According to r²SCAN, bromine at the oxygen position in tetragonal lead titanium oxide (P4mm) (lattice site of multiplicity 1 and Wyckoff letter b, bonded to 1 Ti, bond lengths averaging 1.76 Å) has a Bader charge of the Br atom in charge state +1 of -0.60 e.
At the r2SCAN+rVV10 level, bromine at the sulfur position in ordered GeSe0.75S0.25 (P-1) (alloy with ordered site occupancies) shows a Bader charge of the Br atom in charge state +1 of -0.51 e.